DFT results

Q: What does rVV10 give for NiPtAl2 in P4/mmm (+1.6% uniaxial strain along [001])?
A: The D(E) averaged from about 0.2 eV below to about 0.2 eV above EF is 0.459 states/eV per atom, the average vF is 6.125 10⁵ m/s, the strain-induced change in total energy is 0.882 meV/atom and the uniaxial tensile stress (negative in compression) is 1.019 GPa.

Q: What does GGA-PBEsol give for cubic double perovskite Sr2AlNbO6 (+1.6% uniaxial strain along [110])?
A: The average volume per atom is 11.8 Å3/atom.

Q: What does MACE-MPA-0 (machine-learned potential) give for cubic TiNbVW in F-43m, #216 (at 1.5 GPa)?
A: The average volume per atom is 15.9 Å3/atom.

Q: What does WC give for Al2ScPd3 in P4/mmm?
A: The formation enthalpy is -0.90 eV per atom.

Task: estimate the r²SCAN result for K2Li2SeTe in P4mm.
Answer: formation enthalpy -1.34 eV per atom

Q: What does WC give for rhombohedral CaGa2As2 in R-3m, #166?
A: The formation enthalpy is -0.68 eV per atom.

Q: What does sX-LDA give for CuAu-ordered CuAlSe2 (+1.6% uniaxial strain along [110]) (remark: without LO-TO splitting)?
A: The top zone-centre optical mode is 379 cm⁻¹.

Task: estimate the HSE06 result for tetragonal Co4PtAl5 in P4/mmm, #123.
Answer: lowest Γ-point phonon frequency excluding acoustic modes (imaginary reported as negative) 58.36 cm⁻¹

Task: estimate the GGA-PBEsol result for LaInSe2 in R3m.
Answer: θD^el 169.9 K

Q: What does vdW-DF-cx give for zhangpeishanite (BaFCl) (+1.2% shear strain between [001] and [110])?
A: The lowest Γ-point phonon frequency excluding acoustic modes (imaginary reported as negative) is 81.25 cm⁻¹.

Task: estimate the HSEsol result for Ni4PdPt3 in I4/mmm.
Answer: calculated E_gap 0.00 eV

Task: estimate the vdW-DF-C09 result for trigonal CaAg2Se2 in P-3m1, #164.
Answer: directional harmonic mean hole mass ⟨1/mh*⟩⁻¹ 0.248 mₑ

Q: What does r²SCAN give for tetragonal MgYLu2O in P4/mmm, #123 (on the lattice of MgYSc2O)?
A: The D(E) averaged from about 0.2 eV below to about 0.2 eV above EF is 0.460 states/eV per atom, the direction-averaged Drude plasma frequency is 3.473 eV, the Drude ħω_p (ab-plane component) is 3.358 eV, the intraband plasma energy for polarisation parallel to the c axis is 3.692 eV, the ρ0λ averaged over transport directions is 18.70 10⁻¹⁶ Ω m² and the (ρλ)_ab is 20.07 10⁻¹⁶ Ω m².

Q: What does HSE06 give for tetragonal TiNbMoSi5 in P4/mmm, #123 (on the lattice of TiNbMoAl5)?
A: The calculated E_gap is 0.00 eV.

Task: estimate the r²SCAN result for cubic Fr2CsCuF6 in Fm-3m, #225.
Answer: crystallographic density Dx 6.020 g/cm^3, ⟨dNN⟩ 2.283 angstrom, unit cell dimension a 9.415 angstrom and ⟨d⟩ from the Cu site to its 6 NNs 1.900 angstrom

Task: estimate the r²SCAN result for cubic ZrAuZn2 in Fm-3m, #225 (on the lattice of TiAuZn2).
Answer: room-temperature resistivity 36.7 μΩ·cm